compound	space group	system	method	remark	substitution energy [eV]
WNiP	#157	S replacing P (S_P) (3-fold site), 1 in 9	PET-OMat-S (machine-learned potential)	-	1.79
SrMg4Pd2	#136	Ni replacing Pd (Ni_Pd), 1 in 8	MACE-MPA-0 (machine-learned potential)	-	1.38
Zr6N5	#12	F replacing N (F_N) (site 1 of 3), 1 in 15	r2SCAN+D3(BJ)-ATM	doubtful: it includes the strain energy of another functional's geometry	0.63
barium yttrium oxide	#227	Rb replacing Ba (Rb_Ba), 1 in 8	PBEsol	-	4.58
MgTi5N6	#12	Bi replacing Ti (Bi_Ti) (site 1 of 3), 1 in 15	PET-OMAD-S (machine-learned potential)	-	8.92
CsAlTe2	#5	I replacing Te (I_Te) (4-fold site), 1 in 16	PBEsol+D3	doubtful: it includes the strain energy of another functional's geometry	0.18
KTlO2	#166	S replacing O (S_O), 1 in 26	WC	doubtful: it includes the strain energy of another functional's geometry	1.80
VSn2TaSe8	#10	Bi replacing Se (Bi_Se) (next to 1 Sn and 2 Ta), 1 in 16	rVV10	-	0.67
L12 AuCu3	Pm-3m	Re substituting for Au, 1 in 8	PET-OMat-S (machine-learned potential)	-	2.16
In3BN4	#215	Si replacing B (Si_B), 1 in 8	r2SCAN	-	-2.18
D0c AlPt<sub>3</sub>	-	Bi atom occupying an Al lattice site, 1/8 substitution	r2SCAN	-	3.10
PdCu6	#166	Zn replacing Cu (Zn_Cu) (site 3 of 3), 1 in 24	HSE06	-	-0.48
CoSi4	P3121	Sn substituting for Si (site 2 of 3), 1 in 24	HSE06	-	0.83
Cd5ZnS5Te	P3m1	Ag substituting for Cd (site 3 of 5), 1 in 20	r2SCAN+D3(BJ)	-	1.75
Mo3Ru	Pm-3n	Ag substituting for Ru, 1 in 8	PBEsol	-	1.37
HfZrIr4Zn2	P4/mmm	Ti substituting for Zr, 1 in 4	PET-OMat-S (machine-learned potential)	-	-0.04
Cu2HgSnSSe3	#8	Ga replacing Sn (Ga_Sn), 1 in 4	BEEF-vdW	doubtful: it includes the strain energy of another functional's geometry	-0.45
Ta2CSeTe	#156	Si replacing C (Si_C), 1 in 7	PET-OMAD-S (machine-learned potential)	doubtful: it includes the strain energy of another functional's geometry	1.67
Ba3MnSn2O9	#164	Nb replacing Sn (Nb_Sn), 1 in 4	r2SCAN	doubtful: it includes the strain energy of another functional's geometry	-4.85
ZnGa4GeN6	Cm	Sn substituting for Ga (site 1 of 2), 1 in 12	r2SCAN	-	3.16
D022 vanadium trialuminide	-	Ga replacing Al (Ga_Al) (site 1 of 2), 1 in 27	PBEsol	-	0.01
Pb5HgTe6	#12	Br replacing Te (Br_Te) (site 1 of 2), 1 in 24	PBEsol	doubtful	-1.01
kesterite-type CZTS	-	Na replacing Cu (Na_Cu) (site 2 of 2), 1 in 8	BEEF-vdW	doubtful: it includes the strain energy of another functional's geometry	-1.17
Au3Ag2In3	#12	Mg replacing In (Mg_In) (next to 4 Ag and 6 Au), 1 in 9	r2SCAN+SOC	doubtful: it includes the strain energy of another functional's geometry	-0.75